DFT results

| Crystal | Case | Method | Remark | Initial-state Si 2p binding-energy shift caused by the defect (one atom 0.0 Å from the defect's centre) [eV] | Initial-state Si 2p binding-energy shift caused by the defect (mean over 3 atoms 2.3 Å from the defect's centre) [eV] | Initial-state Si 2p binding-energy shift caused by the defect (one atom 3.7 Å from the defect's centre) [eV] | Initial-state Si 2p binding-energy shift caused by the defect (mean over 5 atoms 3.8 Å from the defect's centre) [eV] | Initial-state Si 2p binding-energy shift caused by the defect (mean over 2 atoms 3.9 Å from the defect's centre) [eV] | Initial-state O 1s binding-energy shift caused by the defect (one atom 3.9 Å from the defect's centre) [eV] |
|---|---|---|---|---|---|---|---|---|---|
| SiO2 on Si(111) | Si dangling bond (backed by three Si, a centre of the Pb family) (charge 0; spin moment 1 μB; 0.8 Å into the Si from the interface; nearest its centre are Si at 0.0 Å, Si at 2.3 Å and Si at 2.3 Å) in a stack | PBEsol on HSE06 geometries | atoms' shifts narrowly missed their lab check; one small model of the interface | 0.15 | 0.03 | 0.01 | 0.00 | 0.00 | -0.01 |